First-principles data

With ωB97X-D3(BJ), we obtain for the gas-phase reaction Ru(tmm)(CO)2 + Si(NH2)(OSiH3)3 → RuH(NHSi(OSiH3)3)(tmm)(CO)2 (second reactant: a molecular model of an amino group on oxide; surface modeled: silicon oxynitride; tmm: trimethylenemethane) (remark: the pair has a much lower bound form, so the molecule may stay on the site instead; a species has a lower, rearranged form; a species is a high-lying triplet, not what would really form) a change in entropy from reactants to products at 298 K and 1 bar of -191.3 J/(mol K) and a ΣZPE(products) − ΣZPE(reactants) of -11.6 kJ/mol. With ωB97X-D3(BJ), we obtain for the gas-phase reaction HfCpCl3 + cyclo[NHSiH2NHSiH2] → Hf(cyclo[NSiH2NHSiH2])Cl3 + CpH (second reactant: a molecular model of a silazane ring of two Si; surface modeled: silicon nitride) (remark: a structure keeps a stray imaginary mode) a change in entropy from reactants to products at 298 K and 1 bar of 13.7 J/(mol K) and a ΣZPE(products) − ΣZPE(reactants) of -4.2 kJ/mol. Calculations on the gas-phase ligand exchange SiH2Cl2 + SiH2Cl2 → SiHCl3 + SiH3Cl with ωB97X-D3(BJ) yield a change in entropy from reactants to products at 298 K and 1 bar of -8.9 J/(mol K) and a ΣZPE(products) − ΣZPE(reactants) of -1.6 kJ/mol. Calculations on the gas-phase conversion of AlF$_3$ to Al(HCOO)F$_2$ via protonolysis by HCOOH with release of HF with ωB97X-D3(BJ) yield a change in entropy from reactants to products at 298 K and 1 bar of -28.1 J/(mol K) and a ΣZPE(products) − ΣZPE(reactants) of -5.1 kJ/mol. With ωB97X-D3(BJ), we obtain for the metathesis reaction MoO$_2$Cl$_2$ + AlI$_3$ → MoO$_2$ClI + AlClI$_2$ in the gas phase a change in entropy from reactants to products at 298 K and 1 bar of 17.3 J/(mol K) and a ΣZPE(products) − ΣZPE(reactants) of -0.1 kJ/mol. With ωB97X-D3(BJ), we obtain for the metathesis reaction WF$_6$ + Zn(C$_2$H$_5$)$_2$ → W(C$_2$H$_5$)F$_5$ + Zn(C$_2$H$_5$)F in the gas phase a change in entropy from reactants to products at 298 K and 1 bar of 16.3 J/(mol K) and a ΣZPE(products) − ΣZPE(reactants) of 1.1 kJ/mol. Calculations on the gas-phase silylation reaction Ti(CH$_3$)Cl$_3$ + SiH$_4$ → Ti(SiH$_3$)Cl$_3$ + CH$_4$ with ωB97X-D3(BJ) yield a change in entropy from reactants to products at 298 K and 1 bar of 0.8 J/(mol K) and a ΣZPE(products) − ΣZPE(reactants) of 8.0 kJ/mol. Calculations on the homogeneous gas reaction TiF$_4$ + SiF$_2$ → Ti(SiF$_3$)F$_3$ (bond insertion) with ωB97X-D3(BJ) yield a change in entropy from reactants to products at 298 K and 1 bar of -150.0 J/(mol K) and a ΣZPE(products) − ΣZPE(reactants) of 7.3 kJ/mol. With ωB97X-D3(BJ), we obtain for the gas-phase reaction Al(CH3CH(CH3)O)(CH3)2 + HOSiH2OSiH2OH → Al(OSiH2OSiH2OH)(CH3CH(CH3)O)(CH3) + CH4 (second reactant: a molecular model of a pair of neighbouring silanols; surface modeled: silica) (remark: the new group bends back onto the metal, which a surface may not allow) a change in entropy from reactants to products at 298 K and 1 bar of -96.2 J/(mol K) and a ΣZPE(products) − ΣZPE(reactants) of 6.3 kJ/mol. With ωB97X-D3(BJ), we obtain for gas-phase abstraction from WO$_2$Cl$_2$ by CH$_3$ to form WO$_2$Cl and CH$_3$Cl a change in entropy from reactants to products at 298 K and 1 bar of 23.2 J/(mol K) and a ΣZPE(products) − ΣZPE(reactants) of 16.0 kJ/mol. Calculations on the vapor-phase oxidative addition (OA) step RuCl2(CO)2 + HCl → RuHCl3(CO)2 with ωB97X-D3(BJ) yield a change in entropy from reactants to products at 298 K and 1 bar of -137.3 J/(mol K) and a ΣZPE(products) − ΣZPE(reactants) of 7.1 kJ/mol. With ωB97X-D3(BJ), we obtain for the gas-phase oxidative addition Ru(acac)2(CO) + HCl → RuH(acac)2Cl(CO) (acac: acetylacetonate) (remark: a species has a lower, rearranged form) a change in entropy from reactants to products at 298 K and 1 bar of -144.5 J/(mol K) and a ΣZPE(products) − ΣZPE(reactants) of 9.4 kJ/mol. Calculations on OsO$_4$ + H$_2$ → OsH(O)$_3$(OH) (addition, gas phase) with ωB97X-D3(BJ) (remark: a species has a lower, rearranged form) yield a change in entropy from reactants to products at 298 K and 1 bar of -98.0 J/(mol K) and a ΣZPE(products) − ΣZPE(reactants) of 25.5 kJ/mol. With ωB97X-D3(BJ), we obtain for the metathesis reaction WCl$_5$ + SiH(CH$_3$)$_3$ → WHCl$_4$ + SiCl(CH$_3$)$_3$ in the gas phase a change in entropy from reactants to products at 298 K and 1 bar of 20.1 J/(mol K) and a ΣZPE(products) − ΣZPE(reactants) of 1.0 kJ/mol. With ωB97X-D3(BJ), we obtain for the gas-phase reaction HF + Si(OSiH3)3 → H + SiF(OSiH3)3 (second reactant: a molecular model of an E′ centre, which is a threefold Si with an unpaired electron; surface modeled: silica) a change in entropy from reactants to products at 298 K and 1 bar of -64.8 J/(mol K) and a ΣZPE(products) − ΣZPE(reactants) of -12.4 kJ/mol. Calculations on the gas-phase reaction of TiCl$_4$ with CH$_3$CH(CH$_3$)OH to form Ti(CH$_3$CH(CH$_3$)O)Cl$_3$ by proton transfer and HCl elimination with ωB97X-D3(BJ) yield a change in entropy from reactants to products at 298 K and 1 bar of -2.0 J/(mol K) and a ΣZPE(products) − ΣZPE(reactants) of -11.1 kJ/mol. With ωB97X-D3(BJ), we obtain for the vapor-phase oxidative addition (OA) step RhCl(PF3) + SiH4 → RhH(SiH3)Cl(PF3) a change in entropy from reactants to products at 298 K and 1 bar of -145.4 J/(mol K) and a ΣZPE(products) − ΣZPE(reactants) of 8.3 kJ/mol. Calculations on OsO$_4$ + CH$_4$ → OsO$_2$(CH$_3$O)(OH) (addition, gas phase) with ωB97X-D3(BJ) yield a change in entropy from reactants to products at 298 K and 1 bar of -111.2 J/(mol K) and a ΣZPE(products) − ΣZPE(reactants) of 14.6 kJ/mol. With ωB97X-D3(BJ), we obtain for the gas-phase silylation Si(CH3)3(N(CH3)2) + SiH4 → CH3N(CH3)Si(CH3)2SiH3 + CH4 a change in entropy from reactants to products at 298 K and 1 bar of 4.7 J/(mol K) and a ΣZPE(products) − ΣZPE(reactants) of 4.3 kJ/mol. Calculations on the gas-phase reaction MoH2Cp2 + Si(OH)(OSiH3)3 → MoH(OSi(OSiH3)3)Cp2 + H2 (second reactant: a molecular model of a lone silanol; surface modeled: silica) with ωB97X-D3(BJ) yield a change in entropy from reactants to products at 298 K and 1 bar of -100.0 J/(mol K) and a ΣZPE(products) − ΣZPE(reactants) of -13.4 kJ/mol. Calculations on the gas-phase reaction WF6 + SiH3OH → W(OSiH3)F5 + HF (second reactant: a molecular model of a lone silanol, in its smallest model; surface modeled: silica) with ωB97X-D3(BJ) yield a change in entropy from reactants to products at 298 K and 1 bar of 14.8 J/(mol K) and a ΣZPE(products) − ΣZPE(reactants) of -4.8 kJ/mol. With ωB97X-D3(BJ), we obtain for the gas-phase reaction MoO2Br2 + SiH(OSiH3)3 → Mo(OSi(OSiH3)3)(OH)Br2 (second reactant: a molecular model of a hydride; surface modeled: silica) (remark: the new group bends back onto the metal, which a surface may not allow) a change in entropy from reactants to products at 298 K and 1 bar of -170.3 J/(mol K) and a ΣZPE(products) − ΣZPE(reactants) of 9.3 kJ/mol. With ωB97X-D3(BJ), we obtain for the gas-phase reaction Si(CH3)3(OCH3) + Si(CH3)(OSiH3)3 → Si(CH3)4 + Si(OCH3)(OSiH3)3 (second reactant: a molecular model of a methyl; surface modeled: a low-k organosilicate) a change in entropy from reactants to products at 298 K and 1 bar of -3.1 J/(mol K) and a ΣZPE(products) − ΣZPE(reactants) of -0.5 kJ/mol. Calculations on the gas-phase reaction MoO2Cl2 + C6H5OH → MoO(OC6H5)(OH)Cl2 (second reactant: a molecular model of a phenolic hydroxyl; surface modeled: an oxidised carbon mask, or a resist) with ωB97X-D3(BJ) yield a change in entropy from reactants to products at 298 K and 1 bar of -169.8 J/(mol K) and a ΣZPE(products) − ΣZPE(reactants) of 1.5 kJ/mol. With ωB97X-D3(BJ), we obtain for the gas-phase ligand exchange ScCp2Cl + BH3 → ScHCp2 + BH2Cl a change in entropy from reactants to products at 298 K and 1 bar of 11.9 J/(mol K) and a ΣZPE(products) − ΣZPE(reactants) of -3.4 kJ/mol. With ωB97X-D3(BJ), we obtain for the gas-phase reaction Hf(N(CH3)2)4 + Si(OH)(NH2)3 → Hf(OSi(NH2)3)(N(CH3)2)3 + HN(CH3)2 (second reactant: a molecular model of a silanol on nitride; surface modeled: silicon nitride) (remark: the new group bends back onto the metal, which a surface may not allow) a change in entropy from reactants to products at 298 K and 1 bar of -31.0 J/(mol K) and a ΣZPE(products) − ΣZPE(reactants) of 8.4 kJ/mol. Calculations on the gas-phase reaction Si(CH3)3(OCH3) + Si(OCH3)(OSiH3)3 → Si(CH3)3(OSi(OSiH3)3) + CH3OCH3 (second reactant: a molecular model of a methoxy group; surface modeled: silica) with ωB97X-D3(BJ) yield a change in entropy from reactants to products at 298 K and 1 bar of -43.5 J/(mol K) and a ΣZPE(products) − ΣZPE(reactants) of 1.8 kJ/mol. Calculations on the gas-phase conversion of Ga(C$_2$H$_5$)$_3$ to Ga(C$_2$H$_5$)$_2$Cl via protonolysis by HCl with release of C$_2$H$_6$ with ωB97X-D3(BJ) yield a change in entropy from reactants to products at 298 K and 1 bar of 4.7 J/(mol K) and a ΣZPE(products) − ΣZPE(reactants) of 14.2 kJ/mol. Calculations on the gas-phase reaction Ru(C2H5)Cp(CO) + Si(CH3)(OSiH3)3 → Ru(Si(OSiH3)3)(C2H5)(CH3)Cp(CO) (second reactant: a molecular model of a methyl; surface modeled: a low-k organosilicate) with ωB97X-D3(BJ) yield a change in entropy from reactants to products at 298 K and 1 bar of -214.0 J/(mol K) and a ΣZPE(products) − ΣZPE(reactants) of 13.3 kJ/mol. With ωB97X-D3(BJ), we obtain for the gas-phase protolysis MnCp2 + N2H4 → Mn(NH2NH)Cp + CpH (remark: a ground state's spin is unsure) a change in entropy from reactants to products at 298 K and 1 bar of 39.3 J/(mol K) and a ΣZPE(products) − ΣZPE(reactants) of -5.1 kJ/mol. With ωB97X-D3(BJ), we obtain for the gas-phase silylation Al(CH3CH(CH3)O)(CH3)2 + Si2H6 → Al(SiH3)(CH3)2 + SiH3OCH(CH3)2 a change in entropy from reactants to products at 298 K and 1 bar of 22.8 J/(mol K) and a ΣZPE(products) − ΣZPE(reactants) of 0.5 kJ/mol. Calculations on the gas-phase ligand exchange Rh(CH2CHCHCH2)Cp + AlCl3 → Rh(CH2CHCHCH2)Cl + AlCpCl2 with ωB97X-D3(BJ) yield a change in entropy from reactants to products at 298 K and 1 bar of 34.1 J/(mol K) and a ΣZPE(products) − ΣZPE(reactants) of -1.1 kJ/mol.